At the rev-vdW-DF2 level, Al(CH₃CH(CH₂)CH₃)2Cl adsorbed on the Al-terminated NiAl(100) surface shows a zero-point energy change on adsorption of -0.08 eV, a net Bader charge on the adsorbate of -0.58 e, a work function change on adsorption (one adsorbate per 1.49 nm²) of -0.20 eV and a highest harmonic wavenumber of the adsorbate of 2995 cm-1.

According to HSE06 ΔSCF on r2SCAN+rVV10 geometries, a Cl atom (in Cl5Ta; bonded to Ta, and to Si of the surface) of reacted TaCl5 (inserted into a surface Si-O bond) on dried a-SiO<sub>2</sub> slab with a free OH coverage of 1.4 nm⁻² and strained Si exposed at the surface (coverage 0.69 per nm²) (remark: not checked against measurements; one small patch, and a learned potential made the glass; the surface is metastable, as it has a lower form; other products may be lower) has a core-level Cl 2p3/2 binding-energy shift (relative to Cl bonded to Ta in gaseous TaCl5, a mean over 5 such atoms) of 0.17 eV.

At the binary-encounter-Bethe (BEB) theory on G0W0 levels//ωB97X-D3(BJ) level, gaseous TaCl4(OSiH3) (name: tetrachloro(siloxo)tantalum) (remark: not checked against measurements) shows a total electron-impact ionization cross section at 100 eV of 22.6 Å², a total electron-impact ionization cross section at 200 eV of 17.6 Å², a total electron-impact ionization cross section at 500 eV of 10.1 Å² and a total electron-impact ionization cross section at 1000 eV of 6.10 Å².

According to PW6B95-D3(BJ)//ωB97X-D3(BJ), the gas-phase proton-transfer reaction HfCl<sub>4</sub> + HBr → HfBrCl<sub>3</sub> + HCl (remark: the same calculation in ωB97M-V missed its lab check on transition metals' reaction enthalpies) has a reaction enthalpy at 298 K of 0.9 kJ/mol.